DFT results

Compound, Symmetry, Theory, Result
Mo2Ni3Si, "P63/mmc, #194", r2SCAN, mean Bader basin volume (Mo) 13.9 Å³; mean Bader basin volume (Ni) 11.0 Å³; mean Bader basin volume (Si) 11.3 Å³
BaSrIn2Ge2, P-3m1, r2SCAN, mean Bader basin volume (Ba) 30.7 Å³; mean Bader basin volume (Sr) 20.9 Å³; mean Bader basin volume (In) 31.2 Å³; mean Bader basin volume (Ge) 33.5 Å³